Calculated properties

Within r2SCAN+rVV10, the reaction Ga-O + NH3 → Ga-NH2 + H-O of one molecule with one Ga-O bond in InGaZnO4 in the amorphous state (at one 1.91 Å bond picked for a low transition state, with the attacked Ga bonded to 5 O, and the leaving O to 2 Ga and 1 In at angles of 104° and 105° to the bond, with the molecule beside it, before it reacts) (remark: a learned potential made the glass; other bonds change too) is found to have a distance from the attacked Ga to the leaving O of 1.92 Å, a distance from the attacked Ga to the molecule's N of 3.01 Å, a distance from the molecule's N to the transferred H of 1.03 Å and a distance from the leaving O to the transferred H of 1.76 Å.